DFT results

crystal & symmetry & system & method & remark & 300 K lattice thermal conductivity with phonon MFPs boundary-limited to 20 nm [W/m-K] & 300 K lattice thermal conductivity with phonon MFPs boundary-limited to 100 nm [W/m-K] & 300 K lattice thermal conductivity with phonon MFPs boundary-limited to 1000 nm [W/m-K] \\
\hline
3C-SiC & F-43m & N on C's site, charge +1, no free-carrier scattering, 1e20 defects/cm³ & HSE06 (partly with r2SCAN force constants) + T-matrix and Boltzmann transport & the same calculation in r2SCAN missed its lab check on dopants that give free carriers; the defect's scattering is probably a little low; the change in the bonds probably reaches beyond the atoms calculated & 38.3 & 116 & 288 \\